{"formula": "beta-Si3N4", "sg": "P63/m", "case": "vacancy of N next to interstitial H, charge -1, spin 1/2, on the N site with 3 Si at a mean 1.74 Å, about C1 symmetry", "xc": "DD-PBE0 on HSE06 geometries", "remark": "this charge is never the stable one", "net unpaired spin on all hydrogen atoms combined [electrons]": 0.09, "net unpaired spin on all nitrogen atoms combined [electrons]": 0.27, "net unpaired spin on all silicon atoms combined [electrons]": 0.65}
{"formula": "the gas-phase dissociative electron attachment e⁻ + AlMe(NHMe) → AlMe + NHMe⁻", "xc": "PBE0-D3(BJ)//ωB97X-D3(BJ)", "remark": "not checked against measurements", "thermochemical reaction threshold ΔE(0 K) [eV]": 2.42}
{"formula": "gaseous NbF3⁻", "case": "doublet, anion of: niobium trifluoride", "xc": "ωB97X-D3(BJ)", "remark": "a ground state's spin is unsure", "Hirshfeld charge on Nb [e]": 0.09, "minimum Hirshfeld charge on a single F atom [e]": -0.37, "highest net charge on an individual fluorine atom from Hirshfeld population analysis [e]": -0.35, "Nb Hirshfeld spin population": 0.91, "lowest integrated spin density on a single F atom (Hirshfeld partitioning)": 0.00, "maximum Hirshfeld spin population on a single F atom": 0.04}
{"formula": "Cl-terminated Si(100)-(2×1) (one Cl per dimer atom)", "case": "O atom (in CH2O2; bonded to H and C) of reacted HCOOH (inserted into a surface Si-Si bond), adsorption density 0.85 nm⁻²", "xc": "r2SCAN ΔSCF on r2SCAN+rVV10 geometries", "remark": "not checked against measurements; other products may be lower", "O 1s core-electron binding energy shift (ΔCEBE) relative to the O with bonded neighbours H and C in HCOOH vapour [eV]": -2.23, "initial-state part of the O 1s shift (relative to O bonded to H and C in gaseous HCOOH) [eV]": 0.16, "final-state (screening) part of the O 1s shift (relative to O bonded to H and C in gaseous HCOOH) [eV]": -2.39}
{"formula": "gas-phase ion-pair formation e⁻ + TeH(OMe) → Te(OMe)⁺ + H⁻ + e⁻", "xc": "r2SCAN-D4//ωB97X-D3(BJ)", "remark": "not checked against measurements", "thermochemical reaction threshold ΔE(0 K) [eV]": 10.11}
{"formula": "F-43m 3C-SiC with 1.56% N occupancy of the Si site (7.6×10²⁰ cm⁻³)", "case": "periodic dopant array, charge state q = 0, cell fixed to the undoped r2SCAN lattice, local symmetry 3m, no SOC", "xc": "TASK on r2SCAN geometries", "remark": "not checked against measurements", "calculated mean energy of the majority-spin N p level in the gap (above the valence band edge) [eV]": 1.09, "calculated bottom of the majority-spin N p level in the gap (above the valence band edge) [eV]": 0.89, "calculated top of the majority-spin N p level in the gap (above the valence band edge) [eV]": 1.17, "electron occupancy of the spin-up (majority) N p level in the gap [%]": 100, "share on N of the majority-spin N p level in the gap [%]": 34}
{"formula": "the aqueous cleavage of the Ga-O bond of GaF2(H2O)-OGa(OH)2(H2O) (a cluster model of Ga2O3) by water", "case": "3 further explicit waters, in pure water, hydrolysis", "xc": "ωB97M-V/SMD//B3LYP-D4", "remark": "this method missed its lab check; the change with temperature is unreliable; the metal has fewer neighbors than in many solids, so may react far more easily than its film; the metal may hold too few waters; ωB97M-V's barriers on metals are below measured ones; forms with a further bridge, which can be much lower, were left out", "Gibbs energy of activation at 80 °C taken as the largest increase from the reactants or any preceding minimum [kJ mol⁻¹]": 42.1, "decadic logarithm of the Eyring–Polanyi rate per bond in s⁻¹ at 80 °C in neat water": 6.6, "Gibbs energy of activation at 160 °C taken as the largest increase from the reactants or any preceding minimum [kJ mol⁻¹]": 43.2, "decadic logarithm of the Eyring–Polanyi rate per bond in s⁻¹ at 160 °C in neat water": 7.7}
{"formula": "cobalt–tungsten neutral-atom pair in isolation", "case": "lowest-lying state found, measured from the free-atom dissociation limit", "xc": "scalar-relativistic ωB97M-V", "remark": "not checked against measurements", "pair potential V(r) at r = 0.3 Å [eV]": 10875.2, "pair potential V(r) at r = 0.35 Å [eV]": 7183.0, "pair potential V(r) at r = 0.4 Å [eV]": 4841.6, "pair potential V(r) at r = 0.45 Å [eV]": 3367.9, "pair potential V(r) at r = 0.5 Å [eV]": 2409.4, "pair potential V(r) at r = 0.6 Å [eV]": 1291.8}
{"formula": "tetragonal SnP", "case": "crystal structure from r2SCAN", "xc": "r2SCAN + SOC + Boltzmann transport with a constant mean free path", "remark": "the same calculation in r2SCAN missed its lab check; so anisotropic that a polycrystal's value can lie far from the mean", "weak-field ordinary Hall coefficient at 295 K with the magnetic field along the a axis [×10⁻¹⁰ m³/C]": -2.99, "normal Hall coefficient at 295 K in a weak magnetic field parallel to c (negative for n-type conduction) [×10⁻¹⁰ m³/C]": -2.79, "ordinary ⟨RH⟩ (295 K, B → 0, orientation average) [×10⁻¹⁰ m³/C]": -2.92}
{"formula": "aqueous cleavage of the Si-P bond of SiH2(OH)-PH2 (a cluster model of phosphorus-doped silicon) by HF2⁻", "case": "associative pathway, 3 additional explicit waters, etchant concentration 1 mol/L", "xc": "PBE0-D3(BJ)/SMD//B3LYP-D4", "remark": "this method missed its lab check", "Gibbs free energy of association of the separated reactants into the reactant complex at 25 °C [kJ mol⁻¹]": 17.4, "relative Gibbs energy of the intermediate adduct (25 °C, separated reactants taken as zero) [kJ mol⁻¹]": 33.2, "G_rel of transition state 2 (H transfer and Si–P bond rupture, 25 °C, zero at the isolated reactants) [kJ mol⁻¹]": 35.7, "Gibbs free energy of the product complex relative to the separated reactants at 25 °C [kJ mol⁻¹]": -60.0}
{"formula": "bare Cu(111)", "case": "Mo atom (bonded to 2 O and 2 Cl, and to 2 Cu of the surface) of intact adsorbed MoO2Cl2, coverage 1.14 per nm²", "xc": "PBEsol ΔSCF on r2SCAN+rVV10 geometries", "remark": "not checked against measurements; partly dissociated, with a bond stretched by over 18%; at best metastable, as a reacted form is lower; less sure for a transition metal in a compound", "Mo 3d5/2 core-level shift relative to Mo bonded to 2 O and 2 Cl in gas-phase MoO2Cl2 after adding the work function of the adsorbate-free surface [eV]": -4.84}
{"formula": "HF-mediated hydrolytic cleavage of the Si–Cl bond of SiCl3-Cl in water", "case": "associative pathway, 3 additional explicit waters, etchant concentration 1 mol/L", "xc": "DLPNO-CCSD(T)/CBS//B3LYP-D4 plus ωB97M-V/SMD solvation", "remark": "this method missed its lab check", "Gibbs free energy of association of the separated reactants into the reactant complex at 25 °C [kJ mol⁻¹]": 38.0, "Gibbs free energy of the first transition state (Si-F bond formation and H transfer) relative to the separated reactants at 25 °C [kJ mol⁻¹]": 64.5, "Gibbs free energy at 25 °C of adduct intermediate Int1 referenced to the infinitely separated reactants [kJ mol⁻¹]": 9.2, "relative free energy of TS2 at 25 °C (Si-O bond formation, separated reactants taken as zero) [kJ mol⁻¹]": 27.3, "relative Gibbs energy of the adduct INT2 (25 °C, separated reactants as zero) [kJ mol⁻¹]": 9.9, "Gibbs energy ΔG at 25 °C of the third TS referenced to the separated reactants (Si–F bond rupture accompanied by 2 hydrogen transfers) [kJ mol⁻¹]": 68.9}
{"formula": "monoclinic ZrO2", "sg": "P21/c", "case": "point defect Cu_{Zr}, charge +1, spin 1, about C1 symmetry, nucleus: Zr with 7 O at 2.07 to 2.19 Å, 4.46 Å from the atom with the most spin", "xc": "r2SCAN on HSE06 geometries", "remark": "a lower, rearranged state exists", "atomic spin population (Voronoi partitioning) [electrons]": -0.019}
{"formula": "indium zinc oxide (amorphous, 1 In per 1 Zn)", "case": "O atom (bonded to 1 In and 3 Zn; 3.09 Å from the defect) at an O vacancy holding one H (charge +1; as H on metal; the missing O was bonded to 4 In; nearest metals In at 2.1 Å, In at 2.2 Å, In at 2.8 Å, Zn at 3.2 Å and In at 3.2 Å)", "xc": "DFT-r2SCAN", "remark": "not checked against measurements; a learned potential made the glass; includes a lasting rearrangement of the glass; without the cell's charged background, about 0.2 eV higher per unit of positive charge; with the core hole its sign may differ", "initial-state ΔBE(O 1s) vs. the O mean in the defect-free film [eV]": -0.01, "ΔEB(O 1s, initial state) with respect to the same site in the defect-free cell [eV]": -0.13}
{"formula": "LaIr2Ge2", "sg": "P4/nmm", "case": "r2SCAN structure", "xc": "r2SCAN + SOC + Boltzmann transport with a constant mean free path", "remark": "the same calculation in r2SCAN missed its lab check; a component's sign depends on the scattering that is assumed; so anisotropic that a polycrystal's value can lie far from the mean", "weak-field ordinary Hall coefficient at 295 K with the magnetic field along the a axis [×10⁻¹⁰ m³/C]": 2.77, "normal Hall coefficient at 295 K in a weak magnetic field parallel to c (negative for n-type conduction) [×10⁻¹⁰ m³/C]": 0.457, "ordinary ⟨RH⟩ (295 K, B → 0, orientation average) [×10⁻¹⁰ m³/C]": 2.00}
{"formula": "pristine Ru(0001)", "case": "reaction [C4H7O]* + Hf(MeCp)2Me(OMe) → Me* + [C4H7O]Hf(MeCp)2(OMe)* (Hf(MeCp)2Me(OMe) = methoxo(methyl)bis(methylcyclopentadienyl)hafnium) at a full inhibitor layer of butanal (bound by butanal → C4H7O* + ½ H2; 3.8 per nm²), 1.57 nm² surface unit cell, gas-phase pressure of 10 Pa", "xc": "transition-state theory on rev-vdW-DF2//r2SCAN+rVV10", "remark": "not checked against measurements; an unconfirmed saddle; with estimated vibrations", "Arrhenius activation energy of the reaction from the adsorbed state at 250 °C [eV]": 1.39, "log10 k_fwd (k_fwd in s⁻¹, adsorbed reactant) at 250 °C": -2.9, "base-10 logarithm of the per-site forward rate in s⁻¹ at 250 °C, assuming no reverse reaction": -11.9}
{"formula": "OH-terminated amorphous SiO2 (4.1 OH nm⁻²)", "case": "N atom (in C12H34N4Zr; bonded to H, 2 C and Zr) of reacted Zr(NEtMe)4 (turned into C12H34N4Zr (with H2 from the slab, on O)), adsorption density 0.69 nm⁻²", "xc": "r2SCAN on r2SCAN+rVV10 geometries", "remark": "one small patch, and a learned potential made the glass; the surface is metastable, as it has a lower form; other products may be lower", "Bader effective charge of nitrogen in the ground state [e]": -1.17, "Bader atomic charge q(N) in the core-hole final state, hole charge counted [e]": -1.16, "adsorbate's uptake of Bader electrons in response to core ionisation (overstates the charge transfer)": 0.06}
{"formula": "the gas-phase dissociation EtC≡CEt → CH3CH2CCCH2 + CH3", "case": "parent molecule: 3-hexyne", "xc": "B2GP-PLYP-D3(BJ)//ωB97X-D3(BJ)", "remark": "not checked against measurements", "0 K bond dissociation energy [eV]": 3.21}
{"formula": "gamma-InSe", "case": "point defect Ta_{i}", "xc": "r2SCAN+rVV10", "remark": "the spin is unsure; a lower state may be missing", "N_unpaired (q = +3)": 2, "N_unpaired (q = +2)": 3, "N_unpaired (q = +1)": 2, "N_unpaired (q = -1)": 0.0, "local magnetic moment on the Ta atom in charge state +3, within its PAW sphere [Bohr magnetons]": 1.26, "local magnetic moment on the Ta atom in charge state +2, within its PAW sphere [Bohr magnetons]": 1.70}
{"formula": "amorphous InGaZnO4 of low density (5.53 g/cm³)", "case": "O atom (bonded to 3 Ga; 3.29 Å from the defect) at an O vacancy holding one H (charge +1; as H on metal; the missing O was bonded to 1 Ga and 2 Zn; nearest metals Zn at 2.1 Å, Ga at 2.2 Å, Zn at 2.5 Å, Zn at 3.3 Å and Ga at 3.8 Å)", "xc": "DFT-r2SCAN", "remark": "such values missed their lab check; a learned potential made the glass; includes a lasting rearrangement of the glass", "¹⁷O quadrupolar coupling constant C_Q [MHz]": 4.31, "EFG asymmetry parameter η": 0.71}
{"formula": "amorphous In-Ga-Zn-O (In:Ga:Zn = 2:1:2)", "case": "O atom (bonded to 2 In and 1 Zn; 3.34 Å from the defect) at interstitial H (charge +1; as a hydroxyl; nearest metals In at 2.6 Å, Zn at 2.7 Å, In at 2.7 Å, In at 2.7 Å and In at 2.8 Å)", "xc": "DFT-r2SCAN", "remark": "such values missed their lab check; a learned potential made the glass", "¹⁷O quadrupolar coupling constant C_Q [MHz]": 4.27, "EFG asymmetry parameter η": 0.59}
{"formula": "amorphous In-Ga-Zn-O (In:Ga:Zn = 3:1:2)", "case": "O atom (bonded to 2 In, 1 Ga and 1 Zn at 1.85 to 2.37 Å), quenched, defect-free, sample ID 5", "xc": "DFT-r2SCAN", "remark": "such values missed their lab check; a learned potential made the glass", "¹⁷O quadrupolar coupling constant C_Q [MHz]": -3.46, "EFG asymmetry parameter η": 0.51}
{"formula": "an isolated pair of neutral As and Te atoms", "case": "lowest electronic state found, relative to the separate atoms", "xc": "scalar-relativistic r2SCAN", "remark": "not checked against measurements", "pair potential V(r) at r = 1.4 Å [eV]": 35.81, "pair potential V(r) at r = 1.5 Å [eV]": 22.80, "pair potential V(r) at r = 1.6 Å [eV]": 13.80, "pair potential V(r) at r = 1.8 Å [eV]": 3.428, "pair potential V(r) at r = 2 Å [eV]": -1.100, "pair potential V(r) at r = 2.2 Å [eV]": -2.717}
{"formula": "2H-AlN", "case": "point defect N_{i}, charge +1, spin 1, about Cs symmetry, nucleus: Al with 4 N at 1.90 to 1.91 Å, 2.77 Å from the atom with the most spin", "xc": "r2SCAN on HSE06 geometries", "remark": "the isotropic part lacks core polarization", "a_iso(²⁷Al) [MHz]": -1.99, "axial hyperfine coupling constant b of ²⁷Al with A∥ = a + 2b [MHz]": 0.52}